We ran rev-vdW-DF2 on Al(Me-amd)Cl2 adsorption on the Al/Rh-terminated (110) surface of RhAl (Me-amd: N,N'-dimethylacetamidinate) (remark: this method missed its lab check) and found that its adsorption energy E_ads (negative = bound) is -1.82 eV and its energy of formation from Al(s), CH4(g), NH3(g), HCl(g) and H2(g) is -0.87 eV.
We ran RPBE//rev-vdW-DF2 on TiCl3* on N/Ti-terminated TiN(100) (remark: the same calculation in rev-vdW-DF2 missed its lab check) and found that its adsorption energy E_ads (negative = bound) is -1.82 eV and its formation energy referenced to solid Ti and gas-phase HCl and H2 is -4.65 eV.
We ran optB88-vdW//rev-vdW-DF2 on MoO2Cl adsorbed on the Mo(110) surface precovered with 16.9 × 10^14 Si atoms/cm² (A = 1.12 nm²) (remark: the same calculation in rev-vdW-DF2 missed its lab check on clean surfaces) and found that its adsorption energy E_ads (negative = bound) is -3.81 eV.
We ran RPBE-D3//r2SCAN+rVV10 on SO2 adsorbed on α-cristobalite SiO2(101) with 4.9 single silanols per nm² (coverage 0.61 per nm², intact) (remark: the same calculation in r2SCAN+rVV10 missed its lab check) and found that its adsorption energy (negative if bound) is -0.40 eV.
When atomic Cl adsorbed on hydroxylated hexagonal La2O3(0001), with 10.0 OH per nm² (coverage 0.83 per nm²) is calculated with rev-vdW-DF2//r2SCAN+rVV10 (remark: not checked against measurements; one of several forms of this termination; the surface is metastable, as it has a lower form), the adsorption energy (negative if bound) is -2.32 eV and the E_ads (vs. ½ Cl2) is -0.91 eV.
We ran HSE06-D3//r2SCAN+rVV10 on Zr(NMe2)4 adsorbed on fluorinated wurtzite ZnO(10-10), with 11.9 F per nm² (coverage 0.50 per nm², intact) (remark: not checked against measurements; the surface is metastable, as it has a lower form; a bond of the surface opens) and found that its adsorption energy (negative if bound) is -2.79 eV.
We ran r2SCAN+rVV10 on pyridine adsorbed on bare AlN(10-10) (coverage 1.08 per nm², intact) (remark: not checked against measurements) and found that its adsorption energy (negative if bound) is -1.96 eV.
When POF3 adsorbed on PF3-precovered Ir(111) with 2.9 PF3 per nm² (A = 1.03 nm²) is calculated with r2SCAN+rVV10//rev-vdW-DF2 (remark: the same calculation in rev-vdW-DF2 missed its lab check on clean surfaces), the adsorption energy E_ads (negative = bound) is -0.75 eV and the ΔE_ads relative to the clean surface (positive = weaker adsorption) is -0.11 eV.
When cyclo-CH2CH2CH2CHCH_ads at the Rh(111) surface is calculated with r2SCAN+rVV10//rev-vdW-DF2 (remark: the same calculation in rev-vdW-DF2 missed its lab check; the slab's lower magnetic state isn't used), the adsorption energy E_ads (negative = bound) is -1.77 eV and the formation energy with CH4(g) and H2(g) as reference states is 3.65 eV.
We ran r2SCAN+rVV10//rev-vdW-DF2 on cyclo[CH2CH2CH2CH2CH2] adsorbed on Ru(10-11) (remark: the same calculation in rev-vdW-DF2 missed its lab check) and found that its adsorption energy E_ads (negative = bound) is -0.82 eV and its formation energy with CH4(g) and H2(g) as reference states is 3.11 eV.
When SiMe3(NEt2) adsorbed on amorphous Al2O3 with 7.2 OH per nm² (molecularly adsorbed at 0.90 per nm²) is calculated with RPBE-D3//r2SCAN+rVV10 (remark: not checked against measurements; one small patch, and a learned potential made the glass; the surface is metastable, as it has a lower form), the adsorption energy (negative if bound) is -1.13 eV.
We ran RPBE-D3//r2SCAN+rVV10 on ZrCl4 on hydroxylated bixbyite In2O3(111) with 3.4 bridging OH per nm² (molecularly adsorbed at 0.56 per nm²) (remark: not checked against measurements; at best metastable, as a reacted form is lower in r2SCAN+rVV10; a bond of the surface opens) and found that its adsorption energy (negative if bound) is -2.07 eV.
We ran r2SCAN+rVV10 on C2H6 adsorbed on Si(100)-(2×1), with one OH and one H on each dimer, and every OH on the same side of the row (coverage 0.85 per nm², intact) (remark: not checked against measurements) and found that its adsorption energy (negative if bound) is -0.20 eV.
When SiH4 adsorbed on bare RuO2(110) (coverage 0.85 per nm², intact) is calculated with RPBE (remark: the same calculation in r2SCAN+rVV10 missed its lab check; the slab's magnetism is unchecked; at best metastable, as a reacted form is lower in r2SCAN+rVV10), the adsorption energy (negative if bound) is -0.13 eV.
We ran rev-vdW-DF2//r2SCAN+rVV10 on H2 on clean monoclinic ZrO2(-111) (molecularly adsorbed at 0.75 per nm²) and found that its adsorption energy (negative if bound) is -0.15 eV.
We ran RPBE//rev-vdW-DF2 on CoCp(CO)2 adsorbed on Co/Si-terminated CoSi(100) precovered with 20.5 Co per nm² (1.56 nm² cell) (remark: the same calculation in rev-vdW-DF2 missed its lab check on clean surfaces; may include the slab's own magnetism; a pose with a barely broken bond is lower; an adsorbed state may be short-lived; it may split as it lands) and found that its adsorption energy E_ads (negative = bound) is -0.75 eV.
When EtSH adsorbed on Ge(100)-(2×1), with one OH and one H on each dimer, and every OH on the same side of the row (molecularly adsorbed at 0.78 per nm²) is calculated with rev-vdW-DF2//r2SCAN+rVV10 (remark: not checked against measurements), the adsorption energy (negative if bound) is -0.59 eV.
When H2S on the clean bixbyite Y2O3(111) surface (molecularly adsorbed at 0.52 per nm²) is calculated with ωB97M-V//r2SCAN+rVV10 (remark: not checked against measurements; at best metastable, as a reacted form is lower in r2SCAN+rVV10), the adsorption energy (negative if bound) is -0.36 eV.
When CH2NH on the Si-terminated C49-TiSi2(021) surface (a < c < b) is calculated with rev-vdW-DF2 (remark: this method missed its lab check; the surface itself rearranges), the adsorption energy E_ads (negative = bound) is -1.91 eV and the formation energy relative to CH4(g), NH3(g) and H2(g) is 0.50 eV.
When cyclo[C(CHCH3)CHCHCHCH] adsorbed on Si-terminated CoSi2(111) precovered with 16.1 Si per nm² (1.49 nm² cell) is calculated with r2SCAN+rVV10//rev-vdW-DF2 (remark: the same calculation in rev-vdW-DF2 missed its lab check on clean surfaces), the adsorption energy E_ads (negative = bound) is -2.34 eV.
When ZrCl4 adsorbed on bare MgO(100) (coverage 0.71 per nm², intact) is calculated with rev-vdW-DF2//r2SCAN+rVV10 (remark: not checked against measurements; a bond of the surface opens), the adsorption energy (negative if bound) is -2.01 eV.
When AlH3(N(CH3)3) adsorbed on Al-terminated θ-CuAl2(001) precovered with 15.7 Al per nm² (1.46 nm² cell) is calculated with RPBE//rev-vdW-DF2 (remark: the same calculation in rev-vdW-DF2 missed its lab check on clean surfaces), the adsorption energy E_ads (negative = bound) is -0.39 eV and the ΔE_ads relative to the clean surface (positive = weaker adsorption) is 0.65 eV.
We ran RPBE on Ta(110) with adsorbed NH3 and no other surface species or termination layer (molecularly adsorbed at 0.81 per nm²) (remark: the same calculation in r2SCAN+rVV10 missed its lab check) and found that its adsorption energy (negative if bound) is -0.70 eV.
When surface-bound Al(N(CH3)2)2(Me-amd) on IrAl(110) terminated by both aluminum and iridium atoms (Me-amd: N,N'-dimethylacetamidinate) is calculated with optB88-vdW//rev-vdW-DF2 (remark: the same calculation in rev-vdW-DF2 missed its lab check), the adsorption energy E_ads (negative = bound) is -3.02 eV and the formation energy referenced to solid Al and gas-phase CH4, NH3 and H2 is 3.28 eV.
We ran ωB97M-V//r2SCAN+rVV10 on octafluorocyclobutane adsorbed on a free monolayer of WSe2 (coverage 0.66 per nm², intact) (remark: not checked against measurements) and found that its adsorption energy (negative if bound) is -0.38 eV.
We ran rev-vdW-DF2 on atomic hydrogen on the bare ZrN(100) surface (surface coverage 0.73 /nm²) (remark: the same calculation in r2SCAN+rVV10 missed its lab check) and found that its adsorption energy (negative if bound) is -2.56 eV and its E_ads (vs. ½ H2) is -0.13 eV.
When SiHF3 adspecies on the Si termination of tetragonal MoSi2(112) is calculated with RPBE//rev-vdW-DF2 (remark: the same calculation in rev-vdW-DF2 missed its lab check), the adsorption energy E_ads (negative = bound) is 0.09 eV and the formation energy relative to HF(g), SiH4(g) and H2(g) is -3.43 eV.
When MgCp2 adsorbed on bare rutile SnO2(110) (molecularly adsorbed at 0.78 per nm²) is calculated with rev-vdW-DF2//r2SCAN+rVV10 (remark: not checked against measurements; partly dissociated, with a bond stretched by over 18%; depends on the slab's thickness), the adsorption energy (negative if bound) is -2.96 eV.
When BH2OC(CH3)(CHC(CH3)(O)) adsorbed on Co(0001) is calculated with r2SCAN+rVV10//rev-vdW-DF2 (remark: the same calculation in rev-vdW-DF2 missed its lab check), the adsorption energy E_ads (negative = bound) is -1.91 eV and the formation energy relative to BH3(g), H2O(g), CH4(g) and H2(g) is 2.35 eV.
We ran r2SCAN+rVV10 on BuNH2 adsorbed on bare W(110) (coverage 0.88 per nm², intact) (remark: this method missed its lab check) and found that its adsorption energy (negative if bound) is -1.78 eV.
We ran r2SCAN+rVV10 on Al(NMe2)3 adsorbed on hydroxylated monoclinic HfO2(-111), with 2.3 terminal OH and 2.3 bridging OH per nm² (molecularly adsorbed at 0.76 per nm²) (remark: not checked against measurements; counts from the monomer, though the vapour can be largely dimers) and found that its adsorption energy (negative if bound) is -3.57 eV.
When NO adsorbed at the Ru/Si-terminated (110) face of CsCl-type RuSi is calculated with rev-vdW-DF2 (remark: this method missed its lab check), the adsorption energy E_ads (negative = bound) is -2.03 eV and the formation energy relative to NH3(g), H2O(g) and H2(g) is 2.18 eV.